DFT results

Within r²SCAN, the (10-17) surface of O3-NaTiO2 in R-3m is found to have a γ_surf of 1.0 J m⁻². Within r2SCAN+rVV10, a (116)-oriented surface of Al2BiSb (aluminum bismuth antimonide) in I-42d is found to have a γ_surf of 0.8 J m⁻². Within r2SCAN+D4, the (01-18) surface of Sb8Se3 in R-3m (remark: perhaps lowered by a distortion) is found to have a γ_surf of 0.5 J m⁻². Within r²SCAN, a (211)-oriented surface of cubic quadruple perovskite SrMn7O12 is found to have a γ_surf of 1.3 J m⁻².